{"compound": "a shorted capacitor of polar (Pca21) Hf0.5Zr0.5O2 (001) between RuAl(110) electrodes", "system": "8 cation planes thick, ordered alloy, CsCl-type RuAl strained to fit the film, abrupt single-domain model, polarization counted from cubic fluorite, with 1/2 N added for each outermost cation at its top interface, polarized away from the top interface, at the interface that the polarization points away from", "method": "r2SCAN+rVV10", "remark": "not checked against measurements", "max. height of film O above the film's terminating cation layer [Å]": 1.77}
{"compound": "alpha-quartz SiO2", "system": "Hf_Si–Zr_Si center, energetically preferred configuration in each charge state", "method": "DFT-HSE06", "remark": "the pair may not be bound; not checked against measurements", "(+/0) thermodynamic transition level above the valence band edge [eV]": 0.55}
{"compound": "P in the core of a Σ7 (0001) twist GB in hexagonal close-packed Ru", "system": "dopant on Ru site, 0.75 dopant atoms/nm²", "method": "PBEsol + Landauer transport", "remark": "the same calculation in r2SCAN missed its lab check on pure metals' clean boundaries; may not be converged", "solute-induced increase in specific grain boundary resistance [fΩ m²]": 0.006, "resistance-area product [fΩ m²]": 0.631, "1 − T̄ (T̄ = mean electron transmission probability) [%]": 51.4, "area-normalized Landauer conductance [×10¹⁵ S/m²]": 0.8144}
{"compound": "wurtzite GaN", "system": "As_N–Zn_Ga center, charge -1, atom: Ga with 3 N at 1.94 to 1.95 Å and 1 As at 2.24 Å, 2.2 Å from the defect", "method": "DFT-r2SCAN", "net Bader charge on Ga in the ground state [e]": 1.38, "Δq_Bader(Ga) relative to the pristine bulk [e]": -0.23}
{"compound": "SiO2 on GaN(1-100)", "system": "N atom (bonded to 4 Ga at 1.92 to 1.99 Å; 3.3 Å from the defect's centre; 3.5 Å into the GaN from the interface) at an N vacancy (charge -1; 4.4 Å into the GaN from the interface) in a stack", "method": "r2SCAN ΔSCF on HSE06 geometries", "remark": "atoms' shifts narrowly missed their lab check; one small model of the interface", "N 1s core-level shift relative to the same atom in the defect-free structure [eV]": -0.74}
{"compound": "Ba-doped antipolar orthorhombic Pbca HfO2 with 6.25% Ba on the cation sites and 3.12% charge-compensating O vacancies on the O sites", "system": "Hf30Ba2O62 SQS supercell, one configuration, matched to the polar phase's (111) plane at +2% biaxial strain, own lowest-energy orientation", "method": "DFT (LDA)", "remark": "not checked against measurements", "shortest lattice parameter of the pseudocubic cell [Å]": 4.991, "middle pseudocubic lattice parameter [Å]": 5.104, "longest pseudocubic axis [Å]": 5.265}
{"compound": "Ga2O3 (amorphous)", "system": "Ga atom (bonded to 5 O at 1.87 to 2.25 Å), sample 5, generated by quenching, no defect introduced", "method": "r2SCAN with semicore states", "remark": "such values missed their lab check; a learned potential made the glass", "gallium-71 quadrupolar coupling C_Q [MHz]": -17.1}
{"compound": "a bilayer of GaSe-type GaInS2 (S-Ga-In-S from the bottom) on ZrS2 in AbC AccA stacking", "system": "sites lettered from the bottom, anions in capitals, strained to a common lattice", "method": "DFT (LDA)", "remark": "not checked against measurements", "interlayer spacing d (between the facing atomic planes) [Å]": 2.876, "potential step (top vacuum minus bottom vacuum) [mV]": -369.3, "interlayer shear mode of rigid layers [cm^-1]": 18.4, "rigid-layer breathing mode frequency [cm^-1]": 37.4}
{"compound": "In-Zn-O in the amorphous phase (In:Zn at. ratio 2:1)", "system": "O atom (bonded to 4 In; 3.57 Å from the defect) at interstitial H (charge -1; as a hydroxyl; nearest metals Zn at 2.2 Å, In at 2.3 Å, In at 2.4 Å, In at 2.6 Å and Zn at 2.7 Å)", "method": "DFT-r2SCAN", "remark": "not checked against measurements; a learned potential made the glass; it may ionize in a larger cell; metals trap two of the electrons, and in HSE06 such forms are almost never as stable as charge +1; includes a lasting rearrangement of the glass; without the cell's charged background, about 0.2 eV higher per unit of positive charge; with the core hole its sign may differ", "initial-state O 1s core-level binding energy shift relative to the O average in the defect-free film [eV]": 0.27, "defect-induced initial-state shift in the O 1s binding energy of the same atom [eV]": 0.11}
{"compound": "reaction NiCp(NO)* → Ni(Cp)* + NO* on Al/Ni-terminated NiAl(110) precovered with 3.0 (Cp) per nm²", "system": "surface cell area 1.64 nm²", "method": "RPBE//rev-vdW-DF2", "remark": "the clean surface's cell may differ in width", "transition-state destabilisation relative to the clean surface, both energies referenced to the gas (positive = less stable) [eV]": 1.20}
{"compound": "Se on Si's site near the interface of pseudomorphic Si0.75Ge0.25 on Si(001)", "system": "2.1 Å deep in Si0.75Ge0.25, measured from interface 1, 4-fold coordinated by Si", "method": "DFT-r2SCAN", "remark": "one site in one model; the same calculation in HSE06 missed its lab check", "thermodynamic charge transition level ε(+2/+1) referenced to the Si0.75Ge0.25 valence band maximum [eV]": 0.02, "thermodynamic charge transition level ε(+1/0) referenced to the Si0.75Ge0.25 valence band maximum [eV]": 0.36}
{"compound": "WSi2", "space_group": "I4/mmm", "system": "free-standing 2.04 nm diameter [100] nanowire, 78 atoms per repeat, as W26Si52", "method": "RPBE on rescaled r2SCAN geometries", "remark": "this method missed its lab check on elements' work functions", "work function [eV]": 4.44}
{"compound": "pristine (0001) facet of β-phase Si3N4", "system": "Si atom (in SiH2; bonded to 2 H, and to N and Si of the surface) of reacted Si2H6 (split into SiH2 (on N and Si), H (on Si) and SiH3 (on N and Si)), at a coverage of 0.67/nm²", "method": "r2SCAN ΔSCF on r2SCAN+rVV10 geometries", "remark": "not checked against measurements; the surface is metastable, as it has a lower form; other products may be lower", "Si 2p3/2 binding energy minus that of Si bonded to 3 H and Si in gaseous Si2H6 [eV]": -0.35, "Si 2p3/2 chemical shift in the initial-state approximation, referenced to silicon bonded to 3 H and one Si in the free Si2H6 molecule [eV]": 1.10, "ΔBE_final-state(Si 2p3/2) vs. Si bonded to 3 H and Si in Si2H6(g) [eV]": -1.45}
{"compound": "MgO", "space_group": "Fm-3m", "system": "Na_Mg–Sc_Mg center, energetically preferred configuration in each charge state", "method": "DFT-r2SCAN", "remark": "not checked against measurements", "algebraically smallest eigenvalue of Pij, the elastic dipole tensor, in the 0 charge state (positive if the crystal expands) [eV]": 8.3, "median of the three elastic dipole tensor eigenvalues for the defect with charge 0 (positive when the crystal tends to expand) [eV]": 8.5, "highest principal component of the elastic dipole tensor, P_max (charge state 0, positive for expansion of the host) [eV]": 9.1}
{"compound": "In on P's site near the interface of Al2O3 on In-terminated InP(001)", "system": "7.8 Å into the InP from interface 2, the lower cation-terminated (001) face of InP against Al2O3, at a site bonded to 4 In, Fermi level at the VBM of InP, against tetragonal In and black P", "method": "DFT-r2SCAN", "remark": "one site in one model; not checked against measurements", "E^f (q = +2) [eV]": 2.26, "E^f (q = +1) [eV]": 2.43, "E^f (q = 0) [eV]": 2.78, "E^f (q = -1) [eV]": 3.48, "E^f (q = -2) [eV]": 4.61}
{"compound": "clean diamond(001)-2×1", "system": "neutral Ge atom on C's site, 1.01 nm² cell", "method": "RPBE//r2SCAN+rVV10", "remark": "r2SCAN+rVV10 missed its lab check; includes a rearrangement of the surface; its electronic state is in doubt", "E_seg, 9th → 1st (outermost) layer (negative if favorable) [eV]": -5.96, "ΔE(9→3) under a dimer row, negative when favorable [eV]": -1.23}
{"compound": "gaseous Y(CH3O)Cp2", "method": "ωB97X-D3(BJ)", "μ [D]": 0.24}
{"compound": "monoclinic HfO2(-111) hydroxylated to 2.3 bridged and 2.3 terminal OH groups/nm²", "system": "Cl atom (bonded to Si, and to Hf of the surface; Cl-Si 2.30 Å, Cl-surface Hf 2.69 Å) of intact adsorbed SiMeCl3, at a coverage of 0.76/nm²", "method": "HSE06 ΔSCF on r2SCAN+rVV10 geometries", "remark": "its lab check passed, but had no case like this; at best metastable, as a reacted form is lower", "Cl 2p3/2 core-level binding energy (CLBE, from the surface's pre-adsorption vacuum level, aligned to one measured peak) [eV]": 204.02}
{"compound": "F on N's site with added H near the interface of Al2O3 on GaN(0001)", "system": "6.2 Å from the Al2O3/Ga-face GaN(0001) interface (interface 1), on the GaN side", "method": "HISS", "remark": "one site in one model; not checked against measurements", "E_pass (vs. H2 molecules, EF at GaN midgap, exothermic if negative) [eV]": 0.81}
{"compound": "NbSi2", "space_group": "P6222", "system": "C40 structure, in shear on (0001) along [-12-10], other stresses relaxed", "method": "DFT-r2SCAN", "length of the most stretched Si–Si bond at 24.5% shear strain [Å]": 2.637}
{"compound": "AlAs", "space_group": "F-43m", "system": "strained along the (111) plane normal, no lateral cell relaxation", "method": "DFT-r2SCAN", "d(Al–As) of the most stretched bond at tensile strain ε = 0% [Å]": 2.457, "d(Al–As) of the most stretched bond at tensile strain ε = 1.2% [Å]": 2.476, "d(Al–As) of the most stretched bond at tensile strain ε = 3% [Å]": 2.507, "d(Al–As) of the most stretched bond at tensile strain ε = 6% [Å]": 2.565, "d(Al–As) of the most stretched bond at tensile strain ε = 9% [Å]": 2.632, "d(Al–As) of the most stretched bond at tensile strain ε = 12% [Å]": 2.713}
{"compound": "isolated Ga adatom on single-layer WS2", "method": "transition-state theory on HSE06//r2SCAN+rVV10 with r2SCAN+rVV10's prefactor", "remark": "the same calculation in r2SCAN+rVV10 missed its lab check on barriers; only a scale, as the barrier is under 3 kT", "single-path hopping rate in the most favorable direction at 25 °C [s⁻¹]": 9.2e+10, "single-path hopping rate in the most favorable direction at 100 °C [s⁻¹]": 1.6e+11, "single-path hopping rate in the most favorable direction at 250 °C [s⁻¹]": 3.2e+11, "single-path hopping rate in the most favorable direction at 400 °C [s⁻¹]": 4.6e+11}
{"compound": "protolytic ligand exchange Ir(Me-amd)(CO)2 + HCl → IrCl(CO)2 + HMe-amd in the gas phase", "system": "HMe-amd: N,N'-dimethylacetamidine, Me-amd: N,N'-dimethylacetamidinate", "method": "r2SCAN-D4//ωB97X-D3(BJ)", "remark": "the same calculation in ωB97M-V missed its lab check on activation energies; the saddle lies below the separated products", "enthalpy of activation at 298 K (singlet pathway, from separated reactants) [kJ mol⁻¹]": -7.2}
{"compound": "bismuth in place of an ruthenium atom in amorphous Ru50Ta50", "system": "site average", "method": "RPBE on r2SCAN geometries", "remark": "the same calculation in r2SCAN missed its lab check; a learned potential made the glass; some hops differ from the host atom's; only 1 site gave a value; sites were chosen for an easy hop of the host's atom", "difference in vacancy-mediated diffusion activation energy from Ru self-diffusion, taken as barrier difference less vacancy binding energy [eV]": -1.01}
{"compound": "Ta4N3", "space_group": "I4/mmm", "system": "point defect C_i, C at its preferred site, with 6 Ta in its coordination shell", "method": "DFT-r2SCAN", "energy quantum of the softest of the three localised carbon vibrations with the host held fixed [meV]": 71, "energy quantum of the second-highest of the three localised carbon vibrations with the host held fixed [meV]": 71, "highest C vibrational frequency ħω in the rigid-lattice approximation [meV]": 91}
{"compound": "In-Zn-O in the amorphous phase (In:Zn at. ratio 1:1)", "system": "O atom (bonded to 1 In and 2 Zn; 3.08 Å from the defect) at an O vacancy (charge 0; the missing O was bonded to 1 In and 2 Zn; nearest metals Zn at 1.7 Å, In at 1.8 Å, Zn at 2.3 Å, Zn at 3.4 Å and Zn at 3.5 Å)", "method": "HSE06 on r2SCAN geometries", "remark": "such values missed their lab check; a learned potential made the glass; the structure isn't a minimum in HSE06", "¹⁷O NMR quadrupolar coupling parameter C_Q [MHz]": 4.82}
{"compound": "amorphous InGaZnO_x (In/Ga/Zn molar ratio 1/3/6)", "system": "O atom (bonded to 1 In, 1 Ga and 2 Zn at 1.85 to 2.32 Å), sample 7, generated by quenching, no defect introduced", "method": "LAK on r2SCAN geometries", "remark": "such values missed their lab check; a learned potential made the glass; the sign means little, as η is near 1", "¹⁷O NMR quadrupolar coupling parameter C_Q [MHz]": 2.95}
{"compound": "Ga-Zn-O in the amorphous phase (Ga:Zn at. ratio 1:2)", "system": "Ga atom (bonded to 4 O; 3.30 Å from the defect) at interstitial H (charge -1; as a hydroxyl; nearest metals Ga at 2.5 Å, Zn at 2.6 Å, Ga at 2.7 Å, Zn at 2.7 Å and Zn at 2.7 Å)", "method": "HSE06 on r2SCAN geometries", "remark": "such values missed their lab check; a learned potential made the glass; metals trap two of the electrons, and in HSE06 such forms are almost never as stable as charge +1", "gallium-71 quadrupolar coupling C_Q [MHz]": 17.6}
{"compound": "product complex of the gas-phase protolysis Cu(P(CH3)3)(acac) + HI → Cu(P(CH3)3)I + Hacac", "system": "singlet; Hacac: acetylacetone (enol), acac: acetylacetonate", "method": "ωB97X-D3(BJ)", "distance between the H and O atoms that become bonded in the reaction [Å]": 1.01, "Mayer bond order of the new H–O bond made by the reaction": 0.85}
{"compound": "surface reaction CH3OH* → CH3* + OH* on the (111) facet of Rh precovered with 1.3 acac nm⁻²", "system": "1.57 nm² cell, acac: acetylacetonate", "method": "r2SCAN+rVV10//rev-vdW-DF2", "remark": "the same calculation in rev-vdW-DF2 missed its lab check on clean surfaces' barriers; the slab's lower magnetic state isn't used", "activation energy (Ea) relative to the adsorbed reactant state [eV]": 2.04, "Ea,rev (from separately adsorbed products) [eV]": 2.29, "transition-state energy referenced to the vapour-phase reactant [eV]": 1.03}
{"compound": "amorphous phase of GeS2", "system": "one NH3 molecule", "method": "transition-state theory on PBE0-D3(BJ) on r2SCAN+rVV10 geometries", "remark": "not checked against measurements; a learned potential made the glass; uncertain by an order of magnitude or more; a real film may be far more permeable; in some cells one of the path's saddles is unconfirmed, so the barrier may be too low, or a lower path may be missing, or the barrier is only a lower bound for its path, or the top is approximate, as no saddle converged", "5-cell median of log₁₀ permeability at 200 °C in the dilute limit, with permeability in mol·m/(m²·s·Pa)": -15.5, "5-cell median of log₁₀ permeability at 400 °C in the dilute limit, with permeability in mol·m/(m²·s·Pa)": -15.4}
{"compound": "CH3CH2CH2CH3* → CH3CH2CH2CH2* + H* step on the (101) face of Al/Cu-terminated θ-CuAl2", "method": "RPBE//rev-vdW-DF2", "remark": "the reactant is unbound in this method, so this means little", "activation energy (Ea) relative to the adsorbed reactant state [eV]": 1.90}